First-principles data

When a shorted capacitor of polar (Pca21) Hf0.5Zr0.5O2 (001) between Mo(001) electrodes (8 cation planes thick, ordered alloy, bcc Mo strained to fit the film, abrupt single-domain model, polarization counted from cubic fluorite, at the interface that the polarization points away from) is calculated with r2SCAN+rVV10 (remark: not checked against measurements; the electrode is strained by up to 5.6%), the O(film)–Mo(electrode) contacts per unit interface area is 15.1 per nm², the length of the shortest contact between oxygen in the film and molybdenum in the electrode is 2.10 Å, the avg. contact length, film O to electrode Mo is 2.18 Å, the Hf(film)–Mo(electrode) contacts per unit interface area is 9.5 per nm², the length of the shortest contact between hafnium in the film and molybdenum in the electrode is 2.91 Å and the avg. contact length, film Hf to electrode Mo is 3.54 Å.
We ran rev-vdW-DF2 on r2SCAN+rVV10 geometries on one Kr atom in organosilicate glass (SiCOH) with two methyl groups to three Si (modelled as Si27C18O45H54) (remark: not checked against measurements; the glass is a bond-switching model) and found that its E(host + gas) − E(host) − E(free gas) at the most stable site (median of 5 cells) is -0.24 eV.